{"formula": "α-cristobalite SiO2(101) with 4.9 NH2 per nm²", "case": "band of the symmetric N-H stretch of weakly hydrogen-bonded NH2 bonded to Si (the higher in wavenumber of 2 such; 3 modes per cell) at the reacting site before the step N-H* + HfCl4 → N-HfCl3* + HCl, 1.6 nm² cell", "xc": "r2SCAN+rVV10", "remark": "not checked against measurements; one of several forms of this termination", "infrared intensity I_⊥ (per cell, field perpendicular to the surface plane) [km/mol]": 1.3}
{"formula": "H-terminated Si(100)-(2×1) (one H per dimer atom)", "case": "band of the Si-H stretch of SiH bonded to three Si (2 modes per cell) at the reacting site before the step Si-H* + HfI4 → Si-HfI3* + HI, 1.2 nm² cell", "xc": "GGA-PBEsol", "remark": "not checked against measurements", "infrared intensity I_⊥ (per cell, field perpendicular to the surface plane) [km/mol]": 28}